Computed values

With r²SCAN+D3(BJ)-ATM, we obtain for the Sc2TiB6(10-10) surface in P6/mmm (18.5 Å thick film) a specific surface energy of 3.32 J/m2.
Calculations on Cd on the vanadium site (Cd_V) (12-fold site) in V3B2 in P4/mbm (1 in every 18 substituted) with r2SCAN meta-GGA yield a substitutional energy of 3.23 eV.
With vdW-DF-C09, we obtain for a neutral As antisite on the Zn site (As_Zn) in LaAuZnAs2 in P3m1 (simulation box of 45 atoms) a density of states N(E) averaged over approximately E_F ± 0.4 eV of 0.186 states/eV per atom.
Calculations on the (010) surface of Y2ScZr3N6 in C2/m (4.9 Å film) with r²SCAN+SOC yield an E_vac − E_F of 2.63 eV.